First-principles data

TlSr2NbO6 [P21/c] / r²SCAN / electron effective mass at 11° from the normal to the ab plane 0.40 m₀ / electron effective mass along b 0.47 m₀ / electron effective mass m_e* at 11° from a 0.53 m₀
trigonal NaCaInBr6 [P-31c] / r2SCAN+rVV10 / mean atoms-in-molecules (AIM) basin volume for Na 9.9 Å3 / mean atoms-in-molecules (AIM) basin volume for Ca 13.6 Å3 / mean atoms-in-molecules (AIM) basin volume for In 15.1 Å3 / mean atoms-in-molecules (AIM) basin volume for Br 39.4 Å3
tetragonal SmRh2Si2 [I4/mmm] / r²SCAN / mean atoms-in-molecules (AIM) basin volume for Sm 17.3 Å3 / mean atoms-in-molecules (AIM) basin volume for Rh 18.7 Å3 / mean atoms-in-molecules (AIM) basin volume for Si 14.3 Å3
cubic Rb2NpPuO6 [Fm-3m] / r²SCAN / computed VBM–CBM gap 1.1 eV